Computed values

compound	functional	remark	result
amorphous Hf79Ba21 oxide	r2SCAN with HSE06's shift	a learned potential made the glass	computed Tauc gap 5.59 eV; index of refraction (n) for 633 nm light 2.001
amorphous germanium-arsenic-selenium (35 at.% Ge, 9 at.% As and 56 at.% Se)	r2SCAN with HSE06's shift	a learned potential made the glass; this method failed a lab check: Tauc gap, between like materials	computed Tauc gap 1.31 eV
a-Si-Mg-O (cation ratio Si:Mg = 55:45)	r2SCAN with HSE06's shift	a learned potential made the glass	computed Tauc gap 5.89 eV; index of refraction (n) for 633 nm light 1.568
a-(Ge0.73Si0.19Te0.08)O2	r2SCAN+rVV10	a learned potential made the glass	mass density (ρ) 3.577 g/cc; E-modulus 46.8 GPa; average cation coordination 4.02; average bond length 1.741 Å; formation energy -1.90 eV/atom
amorphous Ge43Se40Te17	r2SCAN with HSE06's shift	a learned potential made the glass	index of refraction (n) for 1550 nm light 3.330
amorphous As30Ge27Se43	r2SCAN with HSE06's shift	a learned potential made the glass; this method failed a lab check: Tauc gap, between like materials	computed Tauc gap 1.16 eV
a-Ba-Al-Hf-O (cation ratio Ba:Al:Hf = 36:35:29)	r2SCAN+rVV10	a learned potential made the glass	mass density (ρ) 5.714 g/cc; E-modulus 72.4 GPa; average cation coordination 5.58; average bond length 2.301 Å; formation energy -3.38 eV/atom
amorphous In50Zr26Ga24 oxide	r2SCAN+rVV10	a learned potential made the glass	mass density (ρ) 6.069 g/cc; E-modulus 107 GPa; average cation coordination 5.60; average bond length 2.099 Å; formation energy -2.37 eV/atom
a-(Zr0.5Si0.37Ti0.13)O2	r2SCAN with HSE06's shift	a learned potential made the glass	computed Tauc gap 4.82 eV; index of refraction (n) for 633 nm light 1.929
a-Ta-Hf-Y-O (cation ratio Ta:Hf:Y = 62:20:18)	r2SCAN with HSE06's shift	a learned potential made the glass	computed Tauc gap 4.69 eV; index of refraction (n) for 633 nm light 2.109
amorphous As48Si11.5Se21.5Te19	a learned potential	-	mass density (ρ) 4.305 g/cc; number density 32.23 atoms/nm³; mean coordination number ⟨r⟩ 2.731
a-Sn-Ga-W-O (cation ratio Sn:Ga:W = 58:30:12)	r2SCAN+rVV10	a learned potential made the glass	mass density (ρ) 6.382 g/cc; E-modulus 114 GPa; average cation coordination 5.50; average bond length 1.998 Å; formation energy -1.87 eV/atom
a-Si33.8B7.9O15.7N42.5	r2SCAN+rVV10	a learned potential made the glass	mass density (ρ) 2.798 g/cc; E-modulus 200 GPa; average cation coordination 3.83; average bond length 1.676 Å; formation energy -1.45 eV/atom
amorphous germanium-arsenic-antimony-selenium (12 at.% Ge, 17 at.% As, 27 at.% Sb and 44 at.% Se)	r2SCAN meta-GGA	a learned potential made the glass	low-frequency dielectric constant 17.4
a-Si20.2B17.2O55.8N6.9	r2SCAN meta-GGA	a learned potential made the glass	low-frequency dielectric constant 3.82
a-Bi-Zr-Ta-O (cation ratio Bi:Zr:Ta = 55:23:22)	r2SCAN with HSE06's shift	a learned potential made the glass	computed Tauc gap 3.80 eV; index of refraction (n) for 633 nm light 2.269